Calculated properties

Calculations on hexagonal Zn3SeC3 (P-6m2, #187) with DFT-PBEsol (remark: without LO-TO splitting) yield a highest Γ-point phonon frequency of 1418 cm⁻¹. Calculations on orthorhombic barium iron oxide Ba2FeO3 (Immm, #71) with DFT-HSE06 (remark: doubtful; without LO-TO splitting) yield a highest Γ-point phonon frequency of 443 cm⁻¹. With PET-MAD-S 1.6 (machine-learned potential), we obtain for WRu5Si4 (P4/mmm) (remark: without LO-TO splitting) a highest Γ-point phonon frequency of 440 cm⁻¹. Calculations on hcp Al (+1.2% shear strain between [1-100] and [0001]) with EAM (force field) (remark: without LO-TO splitting) yield a highest Γ-point phonon frequency of 290 cm⁻¹. Calculations on cubic ZnPd2In intermetallic (Fm-3m, #225) with HISS (remark: without LO-TO splitting) yield a highest Γ-point phonon frequency of 172 cm⁻¹. Calculations on rhombohedral Al5N2P3 (R3m, #160) (-0.8% uniaxial strain along [11-20]) with DFT-PBEsol (remark: without LO-TO splitting) yield a highest Γ-point phonon frequency of 697 cm⁻¹. Calculations on rhombohedral Hf2V3Mn intermetallic (R-3m, #166) with DFT-HSE06 (remark: without LO-TO splitting) yield a highest Γ-point phonon frequency of 306 cm⁻¹. Calculations on rhombohedral Hf2CrMn3 intermetallic (R-3m, #166) with MACE-MPA-0 (machine-learned potential) (remark: without LO-TO splitting) yield a highest Γ-point phonon frequency of 340 cm⁻¹. Calculations on tetragonal copper zinc lead selenide Cu2ZnPbSe4 (I-42m, #121) with DFT-r2SCAN (remark: without LO-TO splitting) yield a highest Γ-point phonon frequency of 219 cm⁻¹. Calculations on cubic ReO3 (Pm-3m, #221) (at 3 GPa) with DFT-PBEsol (remark: without LO-TO splitting) yield a highest Γ-point phonon frequency of 738 cm⁻¹. Calculations on In2Al2N3Sb (Pm) (+1.5% biaxial strain in the (100) plane) with DFT-r2SCAN (remark: without LO-TO splitting) yield a highest Γ-point phonon frequency of 699 cm⁻¹. Calculations on orthorhombic Zr4CN (Cmmm, #65) (-1% biaxial strain in the (010) plane) with HSEsol (remark: without LO-TO splitting) yield a highest Γ-point phonon frequency of 633 cm⁻¹.